{"formula": "Ti6VC2N5", "sg": "R3m", "case": "ε_biax = +1.5% in the (0001) plane, all other strains zero", "xc": "GGA-PBEsol", "N(E) within ~0.4 eV of EF [states/eV per atom]": 0.405, "energy relative to the unstrained structure [meV atom⁻¹]": 8.773, "avg. in-plane stress (+ = tension) [GPa]": 9.930}
{"formula": "Mn2Fe3Co3", "sg": "Pmm2", "case": "+3.6% uniaxial strain along [100], other dimensions held", "xc": "GGA-PBEsol", "remark": "doubtful", "N(E) within ~0.2 eV of EF [states/eV per atom]": 1.253, "spin polarization P close to the Fermi level [%]": 11.34, "largest single-site spin moment (m_max) [μ_B]": 1.957, "energy relative to the unstrained structure [meV atom⁻¹]": 16.16, "uniaxial tensile stress (negative in compression) [GPa]": 13.72}
{"formula": "Mg2InSbO2", "sg": "I4/mmm", "case": "4 GPa", "xc": "r2SCAN meta-GGA", "unit-cell parameter a [angstrom]": 3.982, "unit-cell edge length c [angstrom]": 11.85, "crystal density [g/cm^3]": 5.607, "average nearest-neighbor distance [angstrom]": 2.248, "⟨d⟩ from the In site to its 2 NNs [angstrom]": 2.487}
{"formula": "Mn2SeSO8", "sg": "Amm2", "case": "magnetic moments reversed on every other (100) plane", "xc": "GGA-PBE", "calculated bandgap energy [eV]": 1.34}